H-terminated Ge(001)-(2×1), reaction Si3H8(g) + H* → Si2H5* + SiH4(g) (exchange with a surface group; the molecule's Si atom gives one of its own H atoms to the leaving group, and takes the surface's) at a surface Ge atom, 2.56 nm² supercell by r²SCAN+rVV10 -> lower bound on the transition state's imaginary frequency 124 cm-1